Computed values

Within r2SCAN, a (001)-oriented surface of orthorhombic As2CsNaSi (Fddd) (remark: may be polar) is found to have a surface energy of 0.57 J/m2.
Within r2SCAN, a (100)-oriented surface of monoclinic Al9Rh3Sc2 (C2/c) is found to have a surface energy of 1.89 J/m2.
A (0001)-oriented surface of trigonal Cr2Ni5O8 (P-3) was studied in r2SCAN, where its surface energy equals 1.49 J/m2.
The (001) surface of SrNiO2 (Pnma) (no spin) was studied in r2SCAN, where its surface energy equals 0.77 J/m2.